Q: What does r2SCAN give for Mg2MnSc2S6 (C2/m) (at 600 K)?
A: The wavenumber below which modes carry 50% of the heat in a polycrystal with 100 nm grains is 70 cm-1 and the wavenumber below which modes carry 90% of the heat in a polycrystal with 100 nm grains is 292 cm-1.

Q: What does HSE06 + SOC give for N1 Y1 (P6₃/mmc)?
A: The ratio of electrical conductivity to relaxation time at 900 K without doping is 0.00016 ×10¹⁸ per Ω m s.

Q: What does r2SCAN give for H7 Mg2 Sm1 (P4₁2₁2) (at 300 K)?
A: The third-order anharmonic force in classically sampled thermal configurations as a percent of the harmonic force is 19, the percent of heat-carrying phonon scattering due to four-phonon processes is 14 and the percentage contribution of tunneling to thermal conductivity is 31.

Task: estimate the r2SCAN+U result for AgMo3O6(PO4)2 (P21/m).
Answer: heat capacity per unit mass at constant volume and 298 K 0.503 kJ/(kg K)

Task: estimate the r2SCAN result for Ba1 N4 Nb2 (Cc) (remark: without LO-TO splitting).
Answer: highest Γ-point phonon frequency 927 cm-1

Task: estimate the r2SCAN+U and HSE06 result for CrHPO3·2H2O (P212121).
Answer: maximum longitudinal piezoelectric coefficient e33* 0.09 C/m2, maximum longitudinal piezoelectric strain coefficient 1.7 pC/N, largest shear piezoelectric modulus d 9.0 pC/N, magnitude of the hydrostatic piezoelectric strain constant 0.0 pC/N, largest longitudinal open-circuit electric field per unit uniaxial stress 39.1 mV m/N and maximum piezoelectric coupling k² for the thickness mode 0.3 %

Q: What does r2SCAN give for Cu2HgGeTeS3 (Cm) (at 300 K)?
A: The wavenumber below which modes carry 50% of the heat in a polycrystal with 100 nm grains is 38 cm-1 and the wavenumber below which modes carry 90% of the heat in a polycrystal with 100 nm grains is 101 cm-1.

Task: estimate the r2SCAN + SOC result for electron carriers in Ag1 La1 S1 Sr1 Te2 (Cmcm).
Answer: Seebeck coefficient S at T = 300 K and doping concentration 1e+18 cm⁻³ -440 μV K⁻¹, Seebeck coefficient S at T = 300 K and doping concentration 1e+19 cm⁻³ -247 μV K⁻¹, Seebeck coefficient S at T = 300 K and doping concentration 1e+20 cm⁻³ -89 μV K⁻¹ and Seebeck coefficient S at T = 300 K and doping concentration 1e+21 cm⁻³ -27 μV K⁻¹

Task: estimate the r2SCAN result for Mg2SiO4 (Cmc21) (remark: signs depend on the cell's orientation).
Answer: lattice contribution to the linear electro-optic coefficient r23 1.77 pm/V, lattice contribution to the linear electro-optic coefficient r13 1.01 pm/V, lattice contribution to the linear electro-optic coefficient r51 0.30 pm/V, lattice contribution to the linear electro-optic coefficient r42 0.22 pm/V and lattice contribution to the linear electro-optic coefficient r33 -0.14 pm/V

Task: estimate the r2SCAN + SOC result for holes in CaGa2As2 (R-3m) (remark: The undoped crystal's own electrons and holes change the coefficient by 10 μV/K or more up to 10¹⁹ per cm³ at 600 K and up to 10¹⁹ at 900 K, and the second set's often at heavier doping and lower temperature too. Those values hang on the gap, and on giving electrons and holes the same relaxation time. r2SCAN usually makes a gap too narrow. HSE06 gives these bands a gap of 0.38 eV).
Answer: highest power factor normalised by the relaxation time at 300 K 2.1 ×10¹⁰ W/(m K² s), highest power factor normalised by the relaxation time at 600 K 5.5 ×10¹⁰ W/(m K² s) and highest power factor normalised by the relaxation time at 900 K 10 ×10¹⁰ W/(m K² s)

Q: What does r2SCAN+U give for H3 La3 O8 V1 (P2₁/m) (remark: without LO-TO splitting)?
A: The highest Γ-point phonon frequency is 3764 cm-1.

Task: estimate the r2SCAN + SOC result for p-type transport in Mg2 P4 Si1 Sn1 (I-4).
Answer: Seebeck coefficient S at T = 300 K and doping concentration 1e+18 cm⁻³ 600 μV K⁻¹, Seebeck coefficient S at T = 300 K and doping concentration 1e+19 cm⁻³ 405 μV K⁻¹, Seebeck coefficient S at T = 300 K and doping concentration 1e+20 cm⁻³ 226 μV K⁻¹ and Seebeck coefficient S at T = 300 K and doping concentration 1e+21 cm⁻³ 96 μV K⁻¹